Computed values

At the r2SCAN+U level, SrMn3(BO3)4 (No. 5) shows a density of 4.04 g/cc.
According to r2SCAN, Ba2Ir3Al9 (No. 15) has a n(Ba 5p) per atom summed over filled states of 5.9, an occupied Ba 5p band centre relative to EF of -13.05 eV, a n(Ir 5d) per atom summed over filled states of 8.2, an occupied Ir 5d band centre relative to EF of -2.85 eV, a n(Al 3p) per atom summed over filled states of 2.2 and an occupied Al 3p band centre relative to EF of -3.30 eV.